DFT results

UK2CsF6 in R3 by r²SCAN+U → electron DOS mass m_de 0.43 mₑ, conduction band effective density of states N_c at 300 K 7e+18 cm⁻³, separation between the lowest conduction band and the next one of the same spin 1.69 eV, energy of the opposite-spin conduction band minimum above the CBM 0.04 eV, energy separation to the next valence band of the same spin 0.00 eV
iron(III) iodate in P63 by r2SCAN → electron DOS mass m_de 13 mₑ, conduction band effective density of states N_c at 300 K 1.2e+21 cm⁻³, separation between the lowest conduction band and the next one of the same spin 0.00 eV, valence-band hole effective mass 3.0 mₑ, hole density-of-states effective mass 4.4 mₑ, N_v at 300 K 2.4e+20 cm⁻³